Simulation summary

CaMg3Ga2 (Immm)
functional: DFT-r2SCAN
bulk modulus: 45 GPa